crystal & case & theory & remark & ΔG° at 25 °C [kJ mol⁻¹] \\
\hline
aqueous conversion of [CoF3(H2O)2]⁻ (trigonal bipyramidal, quartet) to [CoF3(H2O)3]⁻ (octahedral, quartet) & water gained or lost referenced to the liquid & ωB97M-V/SMD//B3LYP-D4 with no outer waters & not checked against measurements & 16.2 \\